Calculated properties

At the r²SCAN level, an O atom (bonded to 2 Ga and 1 Zn; 3.11 Å from the defect) at an O vacancy (charge +2; the missing O was bonded to 1 Ga and 2 Zn; nearest metals Ga at 2.5 Å, Zn at 2.8 Å, Zn at 2.9 Å, In at 3.0 Å and Ga at 3.7 Å) in amorphous InGaZnO4 of low density (4.75 g/cm³) (remark: such values missed their lab check; a learned potential made the glass) shows a NQCC C_Q for ¹⁷O of 6.23 MHz and an EFG asymmetry parameter η of 0.71.